Within DFT (PBEsol), the Sn3 Te1 (110) surface (P4/mmm) (12.3-Å-thick slab) is found to have a surface formation energy of 0.35 J/m².
A neutral Zn vacancy (next to 6 Hf, 3 In and 2 Zn) in Hf2Zn3In (Fmmm) (36-atom cell) was studied in vdW-DF3-opt2, where its density of states within about 0.4 eV of the Fermi energy equals 0.546 states/eV per atom.
Within r2SCAN0, LaYScAlO6 (R3) (remark: doubtful: it includes the strain energy of another functional's geometry) is found to have a LaSc₂AlO₆–LaY₂AlO₆ mixing energy (R3 endmembers as reference) of 58.02 meV/atom.
Within DFT (PBEsol), the point defect Nb_Mo in La2 Mo1 O6 (P2₁/c) (substituted fraction x = 1/4) is found to have a substitution energy E_sub of -0.17 eV.
Within r2SCAN meta-GGA, Ba2Sr7 (P-3m1) is found to have an E_form of 0.01 eV per atom.
Within rMS-RPBEl, Ta substituting for Yb in YbOs2 (P63/mmc) (1 in 12) (remark: doubtful: it includes the strain energy of another functional's geometry) is found to have a substitution energy E_sub of 0.05 eV.
The point defect Se_I in Bi1 I1 O2 Ra1 (Cmcm) (substituted fraction x = 1/8) was studied in SOGGA (remark: doubtful: differences from other cells or methods may come from unequal k-meshes, smearings or other settings), where its highest spin magnetic moment among all atomic sites equals 0.446 μB.
the Au2 In1 (100) surface (Cmc2₁) (8.8-Å-thick slab) was studied in r2SCAN meta-GGA (remark: doubtful: it includes the strain energy of another functional's geometry), where its surface formation energy equals 0.61 J/m².
Within HSE06 hybrid DFT, Ta5 W3 (Im3̄m) is found to have a density of states within about 0.4 eV of the Fermi energy of 0.795 states/eV per atom and an ω_max(Γ) of the simulation cell of 195.8 cm^-1.
A neutral Rh vacancy (site 1 of 4) in MgY3Rh8 (Cm) (36-atom cell, from the pure elements) was studied in r2SCAN meta-GGA, where its ΔEf equals 1.92 eV.
Within SevenNet-0 (machine-learned potential), K1 O6 Ti3 (P2₁/m) is found to have a Voigt–Reuss–Hill shear modulus of 45.94 GPa, an aggregate Young's modulus Y (VRH) of 117.8 GPa, a Hill-averaged Poisson ratio of 0.282, an isotropic aggregate VP of 6.370 km s⁻¹, an aggregate shear-wave velocity VS of 3.510 km s⁻¹ and a Debye temperature (elastic) of 503.0 K.
Within DFT (PBEsol), Cd2 Cu4 Ge2 S1 Se1 Te6 (Cm) is found to have a Cu₂CdGeSeTe₃–Cu₂CdGeSTe₃ mixing energy (Cm endmembers as reference) of 0.867 meV/atom.
Within DFT (PBEsol), the point defect La_Ba in Ba2 In1 Zn7 (C222) (substituted fraction x = 1/6) (remark: doubtful: it relaxed to a cell whose proportions differ from the given one's by over 8%) is found to have a density of states within about 0.4 eV of the Fermi energy of 0.600 states/eV per atom.
Y substituting for Ba in BaTeSe2 (P4mm) (1 in 8) was studied in HSE06 hybrid DFT (remark: doubtful: the average over energy may be far from the value at the Fermi level itself, and can even change the other way), where its density of states within about 0.4 eV of the Fermi energy equals 0.169 states/eV per atom.
IrCo2Ni2Al5 (P4mm) was studied in DFT (PBEsol), where its softest optical mode frequency at q = 0 (negative if unstable) equals 84.35 cm^-1.
Within HISS, the (100) surface of Pd3InSn2 (Cmcm) (12.2 Å film) is found to have a work function of 4.61 eV.
Within HSE06 hybrid DFT, the neutral point defect V_Ge (9-fold site) in Ge3 Sc5 (Fmmm) (32-atom simulation cell, Ge-rich chemical potentials) (remark: doubtful: it includes the strain energy of another functional's geometry) is found to have a ΔEf of 3.03 eV.
The neutral point defect V_As in As1 Co1 Cu1 (P4/nmm) (supercell of 24 atoms) was studied in DFT (PBEsol), where its average outward displacement of the defect's nearest neighbors equals -0.286 Å and its maximum atomic displacement in the host lattice equals 0.714 Å.
The neutral point defect Pᵢ in P3 Se1 Y4 (I4/mmm) (supercell of 32 atoms) was studied in r2SCAN meta-GGA, where its maximum atomic displacement in the host lattice equals 0.343 Å.
Within DD-r2SCANH, a neutral Si vacancy (site 2 of 5) in SnSi5N8 (Pm) (28-atom cell) is found to have a theoretical largest eigenvalue gap in the neighborhood of the Fermi level of 3.858 eV and a theoretical E_gap (HOMO-LUMO) of 3.858 eV.
Within HSE06 hybrid DFT, P substituting for O (site 1 of 3) in Ba5Ta4O15 (P-3m1) (1 in 15) is found to have a theoretical E_gap (HOMO-LUMO) of 0.000 eV.
the Mo1 O4 Zr1 (110) surface (I4₁/amd) (3.5-Å-thick slab) was studied in HISS, where its net magnetization equals 0.33 μB per atom.
Within DFT (PBEsol), Cs2PbBrI3 (Immm) is found to have a mean atomic volume of 49.3 A^3/atom.
Cu3 Mg2 Ni1 (R3̄m) was studied in rSCAN, where its density of states within about 0.4 eV of the Fermi energy equals 0.379 states/eV per atom.